Calculated properties

Q: What does DFT (r2SCAN) give for the tantalum niobium boride TaNbB4 (space group P6/mmm) (m/n superlattice, m = 2, n = 2)?
A: The C33 is 444.8 GPa, the C44 is 223.3 GPa, the Hill-averaged Poisson ratio is 0.222, the longitudinal sound velocity v_l (polycrystalline) is 7.811 km/s, the transverse sound velocity v_t of the polycrystalline aggregate is 4.668 km/s and the Debye characteristic temperature from elastic data is 734.7 K.